Calculated properties

| Formula | Symmetry | Case | Functional | Remark | Result | measured |
|---|---|---|---|---|---|---|
| CaWO4 | C2/c | vanadium incorporated on the W sublattice, substituted fraction x = 1/4 | PBEsol+U | - | calculated widest gap near the Fermi level 3.683 eV; calculated gap between filled and empty levels 0.000 eV | - |
| Cd2SnSe4 | I-4 | Ge incorporated on the Sn sublattice, substituted fraction x = 1/5 | TM | - | calculated widest gap near the Fermi level 1.034 eV; calculated gap between filled and empty levels 1.034 eV | - |
| wurtzite BP | - | Cr incorporated on the B sublattice, substituted fraction x = 1/36 | r2SCAN+rVV10 | - | net spin moment of the cell 3 μB; largest spin moment on one atom 2.448 μB | - |
| Lu2Sc4Zn5Si | C2/m | - | MACE-MPA-0 (machine-learned potential) | - | shear modulus (Hill average) 37.34 GPa; Young's modulus (Hill average) 94.52 GPa; highest zone-centre vibration of the computed cell 248.2 cm⁻¹; energy of mixing from Sc6Zn5Si and Lu6Zn5Si in the Cmmm structure 6.013 meV/atom; Poisson's ratio (Hill average) 0.266; longitudinal speed of sound in a polycrystal 4.286 km/s | - |
| TiTa4Mo5 | P4/mmm | Hf incorporated on the Ti sublattice, substituted fraction x = 1/4 | DFT (PBEsol) | - | density of states within about 0.4 eV of the Fermi level 0.918 states/eV per atom | - |
| HfTaSe2Te2 | C2/m | sheet, 1 layer | MS-B86bl | doubtful | density of states within about 0.2 eV of the Fermi level 0.496 states/eV per atom | - |
| IrNi3 | P4/mmm | - | PET-OMat-S (machine-learned potential) | - | bulk modulus 221 GPa | - |
| Os4Ga | I4/m | - | WC | - | density of states within about 0.4 eV of the Fermi level 0.956 states/eV per atom | - |
| HfTiNi2Ge4 | P4mm | V substituting for Hf, 1 in 4 | r2SCAN meta-GGA | - | lattice constant a 3.716 Å; lattice constant c 8.612 Å; mean distance from the doped site to its 12 nearest neighbours 2.815 Å; change in volume per atom -1.805 % | - |
| ilmenite-type NiTiO3 | - | Mn incorporated on the Ti sublattice, doped with 25% manganese | PBEsol+SOC | not the ground state; doubtful: the moment doesn't fit the electron count, so bands are partly filled on this k-mesh | net spin moment of the cell 8.832 μB; largest spin moment on one atom 2.501 μB; largest orbital moment on one atom, in size 0.152 μB | - |
| Ir2Ni12CuAg | Cmmm | - | BEEF-vdW | - | net moment 0.5 μB/atom | - |
| Au6Ag2Zn3 | C2/m | (100) surface, 9.2 Å film | r2SCAN meta-GGA | - | mean distance to the nearest neighbour 2.677 Å; distance between the film's outermost nuclei 8.172 Å; shortest distance between two atoms 2.559 Å | - |
| InGaAl2P2SbAs | Cm | - | PET-OMat-S+D3(BJ) (machine-learned potential) | - | energy of formation -0.2 eV/atom | - |
| (311) bcc Au surface | - | 12.2 Å thick film | r2SCAN meta-GGA | - | density of states within about 0.2 eV of the Fermi level 0.265 states/eV per atom | - |
| MgZn3S4 | Cm | Ga incorporated on the Zn sublattice (site 1 of 3), substituted fraction x = 1/12 | r2SCAN+D4 | - | substitution energy 1.8 eV | - |
| 2H-NbSe2 | P6_3/mmc | Al incorporated on the Nb sublattice, substituted fraction x = 1/8 | rVV10 | doubtful: the cells may differ in a second way, such as a distortion that only some of them made, so their differences needn't come from the stated change | density of states within about 0.4 eV of the Fermi level 0.695 states/eV per atom | - |
| SrPd5Bi2 | - | (001) film, roughly 12 angstroms thick, using the ordered phase's crystallographic axes | r2SCAN meta-GGA | - | density of states within about 0.2 eV of the Fermi level 0.576 states/eV per atom | - |
| Bi2Sb2SeTe5 | C2/m | Pb incorporated on the Bi sublattice, substituted fraction x = 1/6 | rev-vdW-DF2 | doubtful: it includes the strain energy of another functional's geometry | substitution energy 0.2 eV | - |
| (110) Fe2Ir surface | C2/m | 10.5 Å thick film | DFT (PBEsol) | - | work function 4.5 eV | - |
| In2Ga2SSe3 | Pm | - | r2SCAN meta-GGA | - | calculated smallest direct gap 1.178 eV | - |
| V6CrGe | Pm-3 | neutral H interstitial, 32-atom cell, from the pure elements | r2SCAN-L | doubtful: it includes the strain energy of another functional's geometry | defect formation energy -0.2 eV | - |
| Ti2Ag | I4/mmm | Fe incorporated on the Ag sublattice, substituted fraction x = 1/9 | r2SCAN meta-GGA | - | substitution energy 0.5 eV | - |
| (100) CdZnS2 surface | Pmn2_1 | 5.9 Å thick film | HSE06 hybrid DFT | - | calculated band gap 3.3 eV | - |
| ZrMnGe | I4/mmm | (100) surface, 11.3 Å film | DFT (PBEsol) | - | net moment 0.6 μB/atom | - |
| BaPdTe | Fdd2 | - | PBE0 | - | calculated band gap 1.7 eV | - |
| corundum-type Ga2O3 | - | Hf incorporated on the Ga sublattice, doped with 3.57% hafnium | DFT-LDA | - | calculated widest gap near the Fermi level 2.704 eV; calculated gap between filled and empty levels 0.000 eV | undoped Ga2O3 (α, corundum, R-3c): band gap = 5.1 eV |
| SmPt2Ge2 | P4/nmm | - | DFT (PBEsol) | - | density of states within about 0.2 eV of the Fermi level 2.418 states/eV per atom; spin polarisation near the Fermi level 82.14 %; largest spin moment on one atom 5.574 μB | - |
| TiNiSi4 | C2/m | neutral vacancy on the Ni sublattice, 36-atom supercell | HSEsol | - | density of states within about 0.4 eV of the Fermi level 0.268 states/eV per atom | - |
| Ni3AgAl4 | P4/mmm | (110) surface, 8.1 Å film | r2SCAN+rVV10 | - | work function 4.8 eV | - |
| Sn2Si5C | Cm | (010) surface, 5.8 Å film | r2SCAN meta-GGA | - | density of states within about 0.2 eV of the Fermi level 0.231 states/eV per atom | - |
| MgAg2Zn | P4/mmm | - | LDA (VWN) | - | density of states within about 0.4 eV of the Fermi level 0.254 states/eV per atom | - |
| Hf3S4Se2 | P31m | sheet, 4 ML | r2SCAN+D3(BJ) | - | calculated band gap 1.2 eV | - |